compound & case & theory & remark & result \\
\hline
protonation of adsorbed acac by N₂H₄* to form Hacac* and NH₂NH* on Mo(110) & Hacac: acetylacetone (enol), acac: acetylacetonate & harmonic transition-state theory on r2SCAN+rVV10//rev-vdW-DF2 & the same calculation in rev-vdW-DF2 missed its lab check on barriers & log10 of the backward rate constant in site⁻¹ s⁻¹ at 300 °C and unit coverages 5.7 \\
the reaction Mo(NH)(OH)Cl2* → Mo(OH)Cl2* + NH* on Mo/N-terminated β-Mo2N(001) & - & harmonic transition-state theory on RPBE//rev-vdW-DF2 & - & log10 of the backward rate constant in site⁻¹ s⁻¹ at 300 °C and unit coverages 4.1 \\
surface reaction cyclo[C(CH₂CH₃)CH₂CH₂CH₂CH₂CH](ads) → cyclo[C(CH₂CH₃)CH₂CH₂CH₂CHCH](ads) + H(ads) on Ru(10-11) & - & harmonic transition-state theory on RPBE//rev-vdW-DF2 & - & log10 of the backward rate constant in site⁻¹ s⁻¹ at 300 °C and unit coverages 5.9; base-10 logarithm of the reactive sticking coefficient at 300 °C -8.5 \\
reaction SiCH3* → CH3* + Si* on Si-terminated tetragonal MoSi2(112) & - & harmonic transition-state theory on rev-vdW-DF2 & this method missed its lab check on barriers & log10 of the backward rate constant in site⁻¹ s⁻¹ at 300 °C and unit coverages 0.3 \\
surface reaction SiHI₃(ads) → SiHI₂(ads) + I(ads) on C49-TiSi₂(021) with Si termination (lattice parameters a < c < b) & - & harmonic transition-state theory on RPBE//rev-vdW-DF2 & the surface itself rearranges; the saddle is mainly another motion than the bond's breaking & log10 of the backward rate constant in site⁻¹ s⁻¹ at 300 °C and unit coverages 2.8 \\
the reaction Ti(cyclo[CCHCHCHCH])Cl3* → TiCl3* + cyclo[CCHCHCHCH]* on Si-terminated TiSi(210) (axes b < c < a) & - & harmonic transition-state theory on rev-vdW-DF2 & this method missed its lab check on barriers & log10 of the backward rate constant in site⁻¹ s⁻¹ at 300 °C and unit coverages 10.5 \\
formation of BH₂* and hfac* from BH₂OC(CF₃)(CHC(CF₃)(O))* on the (111) facet of Rh & hfac: hexafluoroacetylacetonate & harmonic transition-state theory on RPBE//rev-vdW-DF2 & the barrier may be far too high, as the path may not begin at the reactant's lowest pose & log10 of the backward rate constant in site⁻¹ s⁻¹ at 300 °C and unit coverages 6.8; base-10 logarithm of the reactive sticking coefficient at 300 °C -10.3 \\
CH₃CHCH₂* dissociation to CH₃CHCH* + H* on the TiN(100) surface exposing both N and Ti & - & harmonic transition-state theory on RPBE//rev-vdW-DF2 & - & log10 of the backward rate constant in site⁻¹ s⁻¹ at 300 °C and unit coverages 9.8; base-10 logarithm of the reactive sticking coefficient at 300 °C -16.5 \\